Simulation summary

According to GGA-PBEsol, NbTa5C6 (No. 47) ((001) biaxial strain, ε = -1.5%) has an energy relative to the unstrained cell of 11.71 meV/atom and a mean in-plane stress, positive in tension of -11.51 GPa. At the GGA-PBEsol level, VTa3N4O4 (No. 8) (-3% [010] uniaxial strain) shows an energy relative to the unstrained cell of 9.926 meV/atom and a uniaxial stress, positive in tension of -7.822 GPa. According to SevenNet-l3i5 (machine-learned potential), SnTiBa2O6 (No. 123) ((001) biaxial strain, ε = -1%) has an energy relative to the unstrained cell of 2.705 meV/atom and a mean in-plane stress, positive in tension of -3.175 GPa. At the GGA-PBE level, InSc3O6 (No. 146) ([0001] axis strained by -3.6%, remaining dimensions unchanged) (remark: doubtful) shows an energy relative to the unstrained cell of 12.52 meV/atom. At the Stillinger-Weber (force field) level, Cd3S2Se (Cm) (-2.25% biaxial strain in the (100) plane) shows an energy relative to the unstrained cell of 10.01 meV/atom and a mean in-plane stress, positive in tension of -2.837 GPa. At the GGA-PBEsol level, Ga3AlSb2As2 (Pmm2) (+1% biaxial strain in the (100) plane) shows an energy relative to the unstrained cell of 1.904 meV/atom and a mean in-plane stress, positive in tension of 1.241 GPa. At the PET-MAD-S 1.6 (machine-learned potential) level, Ni3Al4 (R-3m) (+2.25% shear strain between [0001] and [1-100]) shows an energy relative to the unstrained cell of 1.562 meV/atom and a shear stress of 1.758 GPa. According to PBE+D3, wurtzite indium antimonide (+2.4% [1-100] uniaxial strain) has an energy relative to the unstrained cell of 3.366 meV/atom and a uniaxial stress, positive in tension of 1.287 GPa. According to GGA-PBEsol, HgAs2O6 (No. 162) (biaxially strained by +2.25% in the (0001) plane, cell otherwise fixed) has an energy relative to the unstrained cell of 14.58 meV/atom and a mean in-plane stress, positive in tension of 8.995 GPa. According to PET-MAD-S 1.6 (machine-learned potential), MoSiC2 (No. 156) ((11-20) biaxial strain, ε = +4.5%) has an energy relative to the unstrained cell of 62.92 meV/atom and a mean in-plane stress, positive in tension of 19.03 GPa. According to rev-vdW-DF2, ScInN2 (No. 156) (-1% [1-100] uniaxial strain) has an energy relative to the unstrained cell of 0.624 meV/atom and a uniaxial stress, positive in tension of -1.314 GPa. According to GGA-PBEsol, AlF3 (Pm-3m) (+1.5% biaxial strain in the (111) plane, other dimensions held) has an energy relative to the unstrained cell of 3.737 meV/atom and a mean in-plane stress, positive in tension of 4.180 GPa. At the PET-OMAD-S (machine-learned potential) level, In2PAs (P-4m2) (+3% biaxial strain in the (001) plane, other dimensions held) shows an energy relative to the unstrained cell of 18.13 meV/atom and a mean in-plane stress, positive in tension of 3.387 GPa. At the Stillinger-Weber (force field) level, Zn2Cd2Se3Te (No. 8) ((001) biaxial strain, ε = -3%) shows an energy relative to the unstrained cell of 17.01 meV/atom and a mean in-plane stress, positive in tension of -3.538 GPa. According to PET-OMat-S+D3(BJ) (machine-learned potential), Ga4TeSe3 (No. 156) (biaxially strained by +2.4% in the (0001) plane, cell otherwise fixed) has an energy relative to the unstrained cell of 9.477 meV/atom and a mean in-plane stress, positive in tension of 2.324 GPa. At the SevenNet-0 (machine-learned potential) level, LiBGeO4 (No. 82) ((001) biaxial strain, ε = +2.4%) shows an energy relative to the unstrained cell of 4.468 meV/atom and a mean in-plane stress, positive in tension of 2.849 GPa.